DFT results

formula; symmetry; case; method; remark; result
MgCo₄Ge₆; #121; (001) surface, d_slab = 4.3 Å; HSE06 hybrid DFT; doubtful: it includes the strain energy of another functional's geometry; specific surface energy 1.70 J/m^2
Nb₃V₂C₂N₃; #156; neutral vanadium-on-Nb antisite defect (site 3 of 3), relative to the pure elements, supercell of 40 atoms; SCAN+rVV10; doubtful: it includes the strain energy of another functional's geometry; defect formation energy 0.25 eV